Simulation summary

Formula  System  Functional  Remark  Reaction energy from total electronic energies [eV]  Thermodynamic driving force as ΔG of reaction at 200 °C, each gas at 1 bar [eV]  Thermodynamic driving force as ΔG of reaction at 300 °C, each gas at 1 bar [eV]  Thermodynamic driving force as ΔG of reaction at 400 °C, each gas at 1 bar [eV]
reaction RuOF4(g) + 3 CH3OH(g) → Ru(s) + 2 CF2O(g) + CO2(g) + 6 H2(g)  -  rev-vdW-DF2  this method missed its lab check, putting depositions too far uphill  -0.74  -4.53  -5.08  -5.65
reaction NbCl5(g) + 11/2 Si2Cl6(g) + H2(g) → NbSi2(s) + 9 SiCl4(g) + 2 HCl(g)  -  optB88-vdW//rev-vdW-DF2  this method missed its lab check, putting depositions too far uphill  -0.05  -1.95  -2.31  -2.64
the reaction MoCl4(g) + 4 HI(g) → Mo(s) + 2 I2(g) + 4 HCl(g)  -  rev-vdW-DF2  this method missed its lab check, putting depositions too far uphill  0.50  0.17  0.09  0.00
reaction 2 Ru(Me-amd)2(CO)2(g) + 9 SiH2Cl2(g) → Ru2Si3(s) + 6 SiHCl3(g) + 4 CH3NCCH2(g) + 4 HCN(g) + 4 CO(g) + 12 H2(g)  Me-amd: N,N'-dimethylacetamidinate  optB88-vdW//rev-vdW-DF2  this method missed its lab check, putting depositions too far uphill  14.38  -0.12  -2.63  -5.17
reaction 3/2 RuSi(s) + Ru(tmm)(CO)3(g) → 3/2 SiO2(s) + 5/2 Ru(s) + 11/2 C(s) + 3/2 CH4(g)  tmm: trimethylenemethane  optB88-vdW//rev-vdW-DF2  this method missed its lab check, putting depositions too far uphill  -9.39  -8.90  -8.80  -8.70
reaction RuCp2(g) + AlH3(N(CH3)3)(g) → RuAl(s) + 2 CpH(g) + N(CH3)3(g) + 1/2 H2(g)  -  rev-vdW-DF2  this method missed its lab check, putting depositions too far uphill  -1.21  -2.27  -2.50  -2.73
reaction 1/2 [RhCl3]2(g) + 3/2 HCHO(g) → Rh(s) + 3/2 CO(g) + 3 HCl(g)  -  RPBE//rev-vdW-DF2  this method missed its lab check, putting depositions too far uphill  -1.07  -2.83  -3.14  -3.46
reaction Mo((CH3)3CN)2(N(CH3)2)2(g) + Si2Cl6(g) + 4 H2(g) → MoSi2(s) + 2 CH3C(CH2)CH3(g) + 2 CH3NCH2(g) + 6 HCl(g) + 2 NH3(g)  -  rev-vdW-DF2  this method missed its lab check, putting depositions too far uphill  5.22  0.51  -0.43  -1.37
the reaction 39 NiSi(s) + Ni(iPr-amd)2(g) → 20 Ni2Si(s) + Si3N4(s) + 16 SiC(s) + 17 H2(g)  iPr-amd: N,N'-diisopropylacetamidinate  optB88-vdW//rev-vdW-DF2  this method missed its lab check, putting depositions too far uphill  -7.75  -19.67  -21.41  -23.12
the reaction TaCp(CO)4(g) + 2 SiCl4(g) + 13/2 H2(g) → TaSi2(s) + 5/2 C2H4(g) + 4 CO(g) + 8 HCl(g)  -  r²SCAN+rVV10//rev-vdW-DF2  this method missed its lab check, putting depositions too far uphill  8.84  4.90  4.05  3.22
the reaction Ir(C2H4)2(acac)(g) + 0.05072 (CH3)3CNH2(g) → Ir(s) + 19/23 Hacac(g) + 0.2246 CH3CCH(g) + 2 C2H4(g) + 0.05072 HCN(g) + 8/23 CO(g)  Hacac: acetylacetone (enol), acac: acetylacetonate  RPBE//rev-vdW-DF2  this method missed its lab check, putting depositions too far uphill  0.28  -1.78  -2.17  -2.55
the reaction 3 Mo(C6H6)2(g) + 1/3 Si3H8(g) → Mo3Si(s) + 6 C6H6(g) + 4/3 H2(g)  -  RPBE//rev-vdW-DF2  this method missed its lab check, putting depositions too far uphill  -6.88  -9.66  -10.23  -10.79
reaction Ti(CH3)Cl3(g) + 3 Al(CH3)3(g) → Al3Ti(s) + 7/2 C2H6(g) + 3 CH3Cl(g)  -  optB88-vdW//rev-vdW-DF2  this method missed its lab check, putting depositions too far uphill  1.06  1.06  0.99  0.94
overall reaction Ni(PF3)4(g) + 2 SiH3CH3(g) = NiSi2(s) + 4 PF3(g) + 2 H2(g) + 2 CH4(g)  -  RPBE//rev-vdW-DF2  this method missed its lab check, putting depositions too far uphill  -0.15  -3.51  -4.15  -4.79
the reaction Ti(CH3CH(CH3)O)4(g) + 2 SiH2I2(g) → TiSi2(s) + 4 CH3C(CH3)O(g) + 2 H2(g) + 4 HI(g)  -  RPBE//rev-vdW-DF2  this method missed its lab check, putting depositions too far uphill  6.84  1.16  0.15  -0.85
the reaction Cu(dmap)2(g) + 2 Al(C2H5)3(g) → CuAl2(s) + Hdmap(g) + CH3N(CH3)CH2C(CH3)O(g) + 6 C2H4(g) + 3 H2(g)  Hdmap: 1-dimethylamino-2-propanol, dmap: 1-dimethylamino-2-propoxide  rev-vdW-DF2  this method missed its lab check, putting depositions too far uphill  4.22  -1.99  -3.09  -4.19